First-principles data

crystal  space group  theory  result
KSmIn2I6  R3, #146  r2SCAN+rVV10  DOS effective mass m_d* of the conduction band 4.6 mₑ; 300 K effective density of conduction-band states N_C 2.4e+20 cm⁻³; energy of the next conduction band above the lowest one 0.00 eV; hole mass 1.1 mₑ; hole density-of-states effective mass 1.0 mₑ; N_v at 300 K 2.6e+19 cm⁻³
C9H9F3N2O3S  P21  r2SCAN+rVV10  DOS effective mass m_d* of the conduction band 22 mₑ; 300 K effective density of conduction-band states N_C 2.5e+21 cm⁻³; energy of the next conduction band above the lowest one 0.00 eV; hole mass 20 mₑ; hole density-of-states effective mass 13 mₑ; N_v at 300 K 1.2e+21 cm⁻³
BaLu2S4  Pnma, #62  r²SCAN  DOS effective mass m_d* of the conduction band 0.54 mₑ; 300 K effective density of conduction-band states N_C 9.9e+18 cm⁻³; energy of the next conduction band above the lowest one 0.34 eV; hole mass 0.90 mₑ; hole density-of-states effective mass 1.3 mₑ; N_v at 300 K 3.7e+19 cm⁻³
wadeite (K2ZrSi3O9)  -  r²SCAN  DOS effective mass m_d* of the conduction band 0.54 mₑ; 300 K effective density of conduction-band states N_C 9.9e+18 cm⁻³; energy of the next conduction band above the lowest one 0.17 eV; hole mass 5.8 mₑ; hole density-of-states effective mass 11 mₑ; N_v at 300 K 8.6e+20 cm⁻³
LaNiNpO6  P-31c, #163  r2SCAN+U  DOS effective mass m_d* of the conduction band 43 mₑ; 300 K effective density of conduction-band states N_C 7.1e+21 cm⁻³; spacing of the two lowest conduction bands in the spin channel of the CBM 0.01 eV; hole mass 8.0 mₑ; hole density-of-states effective mass 13 mₑ; N_v at 300 K 1.2e+21 cm⁻³
C17H18O3S  P-1, #2  r2SCAN+rVV10  DOS effective mass m_d* of the conduction band 11 mₑ; 300 K effective density of conduction-band states N_C 9.6e+20 cm⁻³; energy of the next conduction band above the lowest one 0.19 eV; hole mass 42 mₑ; hole density-of-states effective mass 17 mₑ; N_v at 300 K 1.8e+21 cm⁻³
Ba3Sc2WO9  P-3m1, #164  r²SCAN  DOS effective mass m_d* of the conduction band 1.8 mₑ; 300 K effective density of conduction-band states N_C 6e+19 cm⁻³; energy of the next conduction band above the lowest one 0.06 eV; hole mass 2.3 mₑ; hole density-of-states effective mass 2.9 mₑ; N_v at 300 K 1.2e+20 cm⁻³
CeBr2Cl  Cmcm, #63  r2SCAN+rVV10  DOS effective mass m_d* of the conduction band 37 mₑ; 300 K effective density of conduction-band states N_C 5.7e+21 cm⁻³; spacing of the two lowest conduction bands in the spin channel of the CBM 0.00 eV; hole density-of-states effective mass 38 mₑ; N_v at 300 K 6e+21 cm⁻³; energy offset ΔE to the next same-spin valence band 0.00 eV